Simulation summary

Calculations on tetragonal rubidium silver carbide RbAgC2 (space group P42/mmc) with HSE06 yield a density of 3.179 g/cm³, a mean distance to the nearest neighbour of 1.971 Å, a lattice constant a of 5.274 Å and a mean distance from the Rb site to its 8 nearest neighbours of 3.392 Å. Calculations on tetragonal IrPdNi4Ge4Si2 (space group I4mm) with SOGGA yield a density of states within about 0.4 eV of the Fermi level of 0.483 states/eV per atom. Calculations on trigonal Nb2Mo2CN3 (space group P3m1) (P = 3 GPa) with PBEsol yield a density of states within about 0.2 eV of the Fermi level of 0.400 states/eV per atom. With PBEsol, we obtain for tetragonal manganese aluminum silicide MnAlSi (space group P4/nmm) a net magnetic moment of 0.5 μB/atom. Calculations on monoclinic TeAsBr (space group P21/m) with vdW-DF-cx yield a formation energy of -0.5 eV/atom. Calculations on cubic Ir-Pb compound IrPb2 (space group Fm-3m) with r2SCAN yield a lattice constant a of 6.638 Å, a density of 13.77 g/cm³ and a mean distance to the nearest neighbour of 2.874 Å. Calculations on AuZnAs (space group P-42m) with MACE-MPA-0 (machine-learned potential) yield a shear modulus (Hill average) of 7.49 GPa, a Young's modulus (Hill average) of 21.82 GPa, a highest zone-centre vibration of the computed cell of 168.1 cm⁻¹, an energy relative to the F-43m order of 5.577 meV/atom, a Poisson's ratio (Hill average) of 0.456 and a longitudinal speed of sound in a polycrystal of 3.161 km/s. With r2SCAN, we obtain for tetragonal NaMnAsO4 (space group I-4) (remark: doubtful) a hole mass (harmonic mean over directions) of 5.438 m_e. Calculations on CaEu2Al6Ge6 (space group P-31m) with r2SCAN yield a net magnetic moment of 0.9 μB/atom. With r2SCAN, we obtain for tetragonal Sc-Ti-Cu compound Sc2TiCu (space group P4/mmm) (uniaxial strain ∥ [001]: -1.5%) a volume of 19 Å³/atom. Calculations on tetragonal Y-Ta-Ga compound YTaGa (space group P4/nmm) with HISS yield a density of states within about 0.2 eV of the Fermi level of 0.315 states/eV per atom. With HSE06, we obtain for URh2Pb2 (space group I4/mmm) a volume of 23 Å³/atom. Calculations on orthorhombic Rh-Fe compound RhFe3 (space group Pmmn) with PBEsol+DMFT yield a largest lasting moment of a d shell in the paramagnet of 0.724 μB, a largest instantaneous moment of a d shell of 2.021 μB and a mass enhancement of the quasiparticles of 1.864. Calculations on monoclinic copper zinc silicide Cu2ZnSi2 (space group C2/m) ((001) biaxial strain, ε = +1%) with HSE06 yield a volume of 15 Å³/atom. With r2SCAN0, we obtain for trigonal zinc sulfide ZnS (space group P3m1) (P = 2 GPa) a calculated smallest direct gap of 4.424 eV. Experimentally, ZnS (cubic, F-43m) at ambient pressure has a band gap of 3.8 eV (single crystal). Calculations on Ta5C3P2 (space group R-3m) with PBEsol yield a calculated band gap of 0.0 eV.